We ran harmonic transition-state theory on optB88-vdW//rev-vdW-DF2 on the surface reaction CCCHCHCC_ads → CCCHCCC_ads + H_ads on single-crystal Mo(321) (remark: the same calculation in rev-vdW-DF2 missed its lab check on barriers) and found that its log10(kf/s⁻¹) at 200 °C is 2.7, its log10(kf/s⁻¹) at 300 °C is 4.5, its log10(kf/s⁻¹) at 400 °C is 5.7 and its log₁₀(k_−1/s⁻¹), reverse step, per site with θ = 1 for each reacting adsorbate, T = 300 °C is 4.2.

We ran LAK on r2SCAN geometries on an O atom (bonded to 1 In and 2 Ga; 2.80 Å from the defect) at an O vacancy holding one H (charge -1; as H on metal; the missing O was bonded to 1 In, 1 Ga and 1 Zn; nearest metals Ga at 2.0 Å, In at 2.1 Å, Zn at 2.4 Å, In at 3.2 Å and Zn at 3.5 Å) in non-crystalline In–Ga–Zn oxide with [In]:[Ga]:[Zn] = 1:1:4 (remark: such values missed their lab check; a learned potential made the glass; it may ionize in a larger cell; metals trap two of the electrons, and in HSE06 such forms are almost never as stable as charge +1) and found that its oxygen-17 quadrupolar coupling C_Q is 5.19 MHz.

When a Pbcn HfO2 (101) slab in vacuum (3 cation layers) (indexed on a 4.9 × 5.7 × 5.2 Å cell, bare) is calculated with HSE06 on r2SCAN+rVV10 geometries (remark: not checked against measurements; the film left that phase as it relaxed, and what it became depends on the search), the surface excess energy per unit area relative to the parent crystal, averaged over both sides is 1.257 J m-2, the total energy relative to the bulk m-phase (P21/c) is 1132.4 meV per cation and the unsigned vacuum potential jump ΔV_vac between opposite faces is 0.02 eV.

We ran HISS on yttrium replacing silicon (Y_{Si}) in alpha-quartz silica (net spin 2 μB at charge +1 and 1 μB at charge 0) (remark: it has rearranged away from the named sites; the same atoms are lower as another defect; such values missed their lab check) and found that its vertical emission energy for radiative capture of an electron by the defect in charge state +1 is 5.30 eV, its vertical absorption energy for exciting an electron from the defect at charge 0 to the conduction band is 8.95 eV and its vertical absorption energy for exciting a valence band electron to the defect at charge +1 is 3.68 eV.

We ran r²SCAN on LaIn3 (Pm-3m) (r2SCAN structure) and found that its vF (Fermi-surface average) is 8.69 ×10⁵ m/s.

When an isolated slab with 8 metal-atom layers built from bulk P21/c ZrO2 in the (-111) orientation (with 4 H2O taken up on each face per 44 Å² cell) is calculated with PBEsol on r2SCAN+rVV10 geometries (remark: not checked against measurements), the relative energy (references: bulk monoclinic P21/c and free H2O, 0 K) is -86.9 meV per cation.

When N occupying the oxygen site in amorphous 3:2:1 In-Ga-Zn oxide (mean over sites) is calculated with HSE06 (relaxed in HSE06) (remark: a learned potential made the glass; not checked against measurements, and a related check on crystals missed), the (+1/0) charge transition level below the CBM is 0.84 eV, the (0/-1) charge transition level below the CBM is 0.92 eV, the (+1/-1) charge transition level above the VBM is 1.59 eV, the (+1/0) charge transition level above the VBM is 1.64 eV and the (0/-1) charge transition level above the VBM is 1.59 eV.

When an O atom (bonded to 4 In; 3.75 Å from the defect) at interstitial H (charge +1; as a hydroxyl; nearest metals In at 2.5 Å, Ga at 2.6 Å, In at 2.7 Å, In at 2.7 Å and In at 2.8 Å) in amorphous In-Ga-Zn oxide (In:Ga:Zn = 3:1:1) is calculated with LAK on r2SCAN geometries (remark: such values missed their lab check; a learned potential made the glass), the oxygen-17 quadrupolar coupling C_Q is -1.99 MHz.

We ran ωB97M-V//ωB97X-D3(BJ) on formation of the P(SiH3)2⁻ product ion from gas-phase P(SiH3)3⁻ by SiH3 loss (remark: not checked against measurements; the ion is at best metastable) and found that its D(0 K) is 0.72 eV.

We ran harmonic transition-state theory on rev-vdW-DF2 on the reaction COOH* → CO2* + H* on Al/Sc-terminated Al3Sc(111) (remark: this method missed its lab check on barriers) and found that its log10(kf/s⁻¹) at 200 °C is 7.5, its log10(kf/s⁻¹) at 300 °C is 8.5, its log10(kf/s⁻¹) at 400 °C is 9.3 and its log₁₀(k_−1/s⁻¹), reverse step, per site with θ = 1 for each reacting adsorbate, T = 300 °C is 0.4.

When the gas-phase oxidative-addition pathway from Ru(CO)3 + CH4 to RuH(CH3)(CO)3 is calculated with PBE0-D3(BJ)//ωB97X-D3(BJ) (remark: the same calculation in ωB97M-V missed its lab check on activation energies; part of the path wasn't followed, so the barrier may be higher), the enthalpy change from the separated reactants to the singlet activated complex at 298 K is -7.7 kJ mol⁻¹.

We ran HSE06 ΔSCF on r2SCAN geometries on an In atom (neighbours O at 2.06, 2.07, 2.07 and 2.13 Å; nearest metal In at 3.24 Å; 2.23 Å from the defect) at an O vacancy (charge +2; the missing O was bonded to 3 In; nearest metals In at 2.2 Å, In at 2.5 Å, Ga at 2.7 Å, Zn at 2.7 Å and Zn at 2.8 Å) in non-crystalline In–Ga–Zn oxide with [In]:[Ga]:[Zn] = 2:1:1 (remark: not checked against measurements; a learned potential made the glass; includes a lasting rearrangement of the glass; without the cell's charged background, about 0.2 eV higher per unit of positive charge) and found that its In 3d BE shift vs. mean In BE of the defect-free film is 0.75 eV.

When a surface Al atom (bonded to 3 O, and to I of the adsorbate; 0.4 Å above the adsorbate-free surface's top heavy atom; one of 3 alike) beside intact adsorbed HfI4 on clean (0001)-oriented α-Al2O3 surface (coverage 0.73 per nm²) is calculated with HSE06 ΔSCF on r2SCAN+rVV10 geometries (remark: its lab check passed, but had no case like this; its calibration, in a metal, may not carry over; at best metastable, as a reacted form is lower), the EB(Al 2p3/2) (adsorbate-free surface E_vac = 0, calibrated to one experimental line) is 78.82 eV.

When Al(CH3)* → Al* + CH3* on Ru(10-15) is calculated with harmonic transition-state theory on optB88-vdW//rev-vdW-DF2 (remark: the same calculation in rev-vdW-DF2 missed its lab check on barriers), the log10(kf/s⁻¹) at 200 °C is 9.8, the log10(kf/s⁻¹) at 300 °C is 10.1, the log10(kf/s⁻¹) at 400 °C is 10.4 and the log₁₀(k_−1/s⁻¹), reverse step, per site with θ = 1 for each reacting adsorbate, T = 300 °C is 8.5.

When r-TiO2 (rutile phase) ((110) film at -0.5% biaxial strain, space group Imma) is calculated with r2SCAN+rVV10 (remark: not checked against measurements; its symmetry isn't settled), the total-energy difference (strained minus stress-free cell) is 3.1 meV per formula unit and the average in-plane stress σ_avg (> 0 for tension) is -3.3 GPa.

We ran PBEsol + harmonic transition-state theory on rescaled r2SCAN geometries and vibrations on F migration by the interstitial mechanism in RuAl (Pm-3m) (under 1 bar each of HF and H2, as if the solution stayed dilute and no compound formed) (remark: not checked against measurements; rough, as the barrier is comparable to kT) and found that its log10 permeability in atoms/(m·s) at 100 °C is -36.9, its log10 permeability in atoms/(m·s) at 400 °C is -12.6 and its log10 permeability in atoms/(m·s) at 800 °C is -1.2.

We ran r2SCAN ΔSCF on an O atom (neighbours Ga at 1.89 Å (which has 4 O), Ga at 1.94 Å (4 O), Zn at 2.05 Å (5 O), Ga at 2.26 Å (5 O); 3.7 Å from the defect) at an O vacancy holding one H (charge +1; as H on metal; the missing O was bonded to 2 Ga and 2 Zn; nearest metals Zn at 1.6 Å, Zn at 1.9 Å, Ga at 3.1 Å, Zn at 3.1 Å and Ga at 3.2 Å) in amorphous Ga-Zn-O with Ga:Zn = 1:1 (remark: not checked against measurements; a learned potential made the glass; includes a lasting rearrangement of the glass; without the cell's charged background, about 0.2 eV higher per unit of positive charge) and found that its O 1s BE shift vs. mean O BE of the defect-free film is 0.37 eV.

When As on Ge's site next to F on O's site in rutile GeO2 (P42/mnm) (charge 0, atom: Ge with 5 O at 1.82 to 1.87 Å and 1 F at 1.94 Å, 1.9 Å from the defect) is calculated with r2SCAN ΔSCF (remark: such values missed their lab check), the Ge 2p core-electron binding energy shift (ΔCEBE) relative to the pristine lattice is 0.33 eV, the initial-state Ge 2p binding-energy shift with respect to the pristine crystal is 0.31 eV and the final-state contribution to the Ge 2p core-level shift relative to the perfect crystal is 0.02 eV.

We ran RPBE on the Zr adatom on Al-terminated D023 Al3Zr(112) (ideal cut, lowest-energy termination) (remark: the same calculation in r2SCAN missed its lab check on pure metals' adatoms; uses lower magnetic states in which it wasn't relaxed) and found that its migration energy along [-110] is 0.80 eV and its E_f + Em, diffusion ∥ [-110], stoichiometric, 300 °C is 2.40 eV.

We ran r2SCAN + T-matrix and Boltzmann transport on Zn on C's site in 3C-SiC (F-43m) (charge +4, Zn relaxed off the site, like an interstitial beside a vacancy, no free-carrier scattering, 1e20 defects/cm³) (remark: this method missed its lab check on dopants that give free carriers) and found that its mean phonon-defect scattering rate at 2 THz (mass perturbation only) is 0.27 ns⁻¹, its mean phonon-defect scattering rate at 3 THz (mass perturbation only) is 1.7 ns⁻¹, its mean phonon-defect scattering rate at 4 THz (mass perturbation only) is 7.8 ns⁻¹, its mean phonon-defect scattering rate at 6 THz (mass perturbation only) is 120 ns⁻¹, its mean phonon-defect scattering rate at 8 THz (mass perturbation only) is 120 ns⁻¹ and its mean phonon-defect scattering rate at 12 THz (mass perturbation only) is 54 ns⁻¹.

We ran BEEF-vdW on rescaled rev-vdW-DF2 geometries on In in place of one Si atom in the top plane of the Si-terminated C54-TiSi2(111) surface (axes a < b < c) (remark: the same calculation in rev-vdW-DF2 missed its lab check on pure metals; the clean surface is partly reconstructed) and found that its energy change on replacing one silicon atom with indium drawn from gaseous InH3 less 3/2 H2, the removed atom going to solid silicon is -2.00 eV and its energy of the impurity at this site relative to the same kind of site 4.4 Å deep (negative means more stable here) is -1.86 eV.

When In(acac)3 adsorbed on fluorinated bixbyite In2O3(111), with 10.1 F per nm² (coverage 0.56 per nm², intact) is calculated with r2SCAN+rVV10 (remark: partly dissociated, with a bond stretched by over 18%; one of several forms of this termination), the minimum In-O distance between adsorbate In and surface O is 2.37 angstrom, the minimum O-In distance between adsorbate O and surface In is 2.14 angstrom, the minimum In-F distance between adsorbate In and surface F is 2.18 angstrom, the maximum adsorption-induced In–O bond length change is 1.827 angstrom, the maximum adsorption-induced C–O bond length change is 0.033 angstrom and the largest change in carbon-carbon bond length on adsorption is -0.015 angstrom.

When SiHF* ⟶ SiH* + F* at the Si-terminated (011) facet of PtSi (lattice constants b < a < c) is calculated with harmonic transition-state theory on rev-vdW-DF2 (remark: this method missed its lab check on barriers), the log10(kf/s⁻¹) at 200 °C is 6.3, the log10(kf/s⁻¹) at 300 °C is 7.3, the log10(kf/s⁻¹) at 400 °C is 8.1 and the log₁₀(k_−1/s⁻¹), reverse step, per site with θ = 1 for each reacting adsorbate, T = 300 °C is 4.1.

We ran PBEsol ΔSCF on r2SCAN+rVV10 geometries on a surface Zn atom (bonded to 3 O, and to N of the adsorbate; level with the adsorbate-free surface's top heavy atom; Zn-O 1.91 to 2.01 Å, Zn-adsorbate N 2.04 Å) beside the adsorbed product of the step Hf(NMe2)4 → Hf(NMe2)3* + NMe2* on wurtzite (B4) ZnO with a bare (10-10) surface (coverage 0.75 per nm²) (remark: its lab check passed, but had no case like this; its calibration, in a metal, may not carry over; the product may have lower forms) and found that its EB(Zn 2p3/2) (adsorbate-free surface E_vac = 0, calibrated to one experimental line) is 1026.03 eV.

We ran ωB97M(2)//PBE0-D3(BJ) on the gas-phase reaction Al(N(CH3)2)2Cp → AlH(N(CH3)2)Cp + CH3NCH2 (remark: the same calculation in ωB97M-V missed its lab check on main-group barriers) and found that its ΔH‡ at 298 K for one step is 180.0 kJ mol⁻¹.

We ran HSE06 on a defect pair of the hydrogen interstitial and a gallium monovacancy (H_{i}–V_{Ga}) in wurtzite gallium nitride (P6_3mc) (charge -1, spin 1/2, about C1 symmetry, nucleus: N with 4 Ga at 1.95 to 1.96 Å, 2.98 Å from the atom with the most spin, the lower in isotropic coupling's size of 2 such) and found that its ¹⁴N isotropic hyperfine coupling constant is 4.43 MHz, its dipolar hyperfine coupling T of ¹⁴N (A∥ = A_iso + 2T) is 1.95 MHz, its CQ(¹⁴N) is -0.07 MHz, its integrated spin magnetization in the atom's Voronoi volume is 0.034 electrons, its s-orbital spin population in the atom's PAW sphere is 0.002 electrons and its p-orbital spin population in the atom's PAW sphere is 0.025 electrons.

We ran r2SCAN+rVV10 on the reaction Al* + 3 F* + pyridine(g) → Al vacancy + AlF3(py)(g) (py = pyridine) at a top Al atom (originally bonded to 5 F) on five-coordinate site of α-AlF3(01-12) (1.92 nm² cell) (remark: not checked against measurements) and found that its ΔE_overall per atom removed is 3.69 eV.

We ran RPBE on rev-vdW-DF2 geometries on one Cu atom on free-standing monolayer 1H-NbS2 with one S vacancy in the upper face (remark: not checked against measurements) and found that its penetration barrier from above, relative to the landing site is 2.18 eV and its activation energy for passing through the sheet from below, starting from the landing site is 2.12 eV.

We ran HSE06 on r2SCAN+rVV10 geometries on monoclinic (P21/c) HfO2 with Y on 6.25% of the cation sites and Ta on 6.25% of the cation sites (stress-free, one quasi-random Hf28Y2Ta2O64 cell) (remark: not checked against measurements) and found that its energy relative to the polar o-phase (Pca2_1) is -62.1 meV per formula unit.

When the Ge–Ge bond-breaking reaction of NH4⁺/HF2⁻ with Ge(GeH3)(OH)2-GeH3, a cluster model for germanium, in water (3 further explicit waters, etchant at 1 mol/L, its parts already together, direct path with no adduct) is calculated with ωB97M-V/SMD//B3LYP-D4 (remark: this method missed its lab check; ωB97M-V's barriers for Ge and SiGe are far above those from measured etch rates), the ΔG‡(25 °C, largest rise from reactants or any earlier minimum) is 125.0 kJ mol⁻¹ and the per-bond log10 TST rate (rate in s⁻¹) for 1 M preassociated etchant at T = 25 °C is -9.1.

When an O atom (neighbours Zn at 1.95 Å (which has 4 O), Zn at 2.03 Å (4 O), Zn at 2.08 Å (3 O), In at 2.21 Å (5 O); 2.55 Å from the defect) at interstitial H (charge -1; as H on metal; nearest metals Zn at 1.7 Å, Zn at 1.8 Å, Zn at 2.7 Å, Zn at 3.1 Å and Zn at 3.2 Å) in non-crystalline In–Ga–Zn oxide with [In]:[Ga]:[Zn] = 5:1:6 is calculated with LAK ΔSCF on r2SCAN geometries (remark: not checked against measurements; a learned potential made the glass; usually not the lowest form at this charge; without the cell's charged background, about 0.2 eV higher per unit of positive charge), the O 1s BE shift vs. mean O BE of the defect-free film is -0.33 eV.

When the reaction Ge2H6 → GeH3* + GeH3* on clean p(2×2)-reconstructed Ge(100) surface with asymmetric dimers (1.28 nm² cell) is calculated with r2SCAN+rVV10, the Ge-Ge distance at the transition state (a bond that the reaction forms, shorter of two) is 2.66 Å, the Ge-Ge distance at the transition state (a bond that the reaction forms, longer of two) is 2.70 Å, the Ge-Ge distance at the transition state, for a bond that the reaction breaks is 2.66 angstrom and the lower bound for the imaginary normal-mode frequency of the first-order saddle point is 133 1/cm.